First-principles data

r²SCAN gives a neutral Li interstitial in Ba2ZrNbO6 (space group P4/mmm) (30-atom cell, from the pure elements) an E_f of 1.66 eV.

GGA-PBE predicts that an Ir-on-Pt substitution (next to 1 Al, 3 P and 4 Ti) in Ti2Pt2AlP (space group R3m, #160) (1 out of 8) has a lattice parameter a of 4.179 Å, a c of 20.67 Å, a doped-site bond distance d_avg, averaged over the 8 nearest neighbours of 2.541 Å and a change in average atomic volume of -0.325 %.